formula, space group, method, bulk modulus B_0 [GPa]
Nb11W5, "Pm-3m, #221", r²SCAN, 213
ScZrN2, "R-3m, #166", r2SCAN+rVV10, 241
CdZnSi2As4, "I-4, #82", r2SCAN+rVV10, 75
Ag2HgGeTeSe3, "P1, #1", r2SCAN+rVV10, 37
BaPd2As2, "I4/mmm, #139", r²SCAN, 82
Tb2OsAl4Si2, "I4/mmm, #139", r²SCAN, 98
Mn6Co5Ga, "Cm, #8", r²SCAN, 162
LiCa4B3N6, "Im-3m, #229", r²SCAN, 92
AgNiPd2O6, "C2/m, #12", r²SCAN, 80
RbPrCdTe3, "Cmcm, #63", r2SCAN+rVV10, 21
NbGeAs, "P4/nmm, #129", GGA-PBEsol, 154
In7GeIrO8, F-43m, r²SCAN, 134
Sc3Co2Ga9, Immm, r²SCAN, 105
Rb3Ta(O2)4, I-42m, r²SCAN, 34
Y2Co2O7, "Fd-3m, #227", r²SCAN, 210
Tl3PbBi, "C2/m, #12", r2SCAN+rVV10, 35